Calculated properties

| crystal | space group | functional | hole mass (harmonic mean over directions) [m_e] |
|---|---|---|---|
| BeS₄Zn₃ | P3m1, no. 156 | r2SCAN | 0.534 |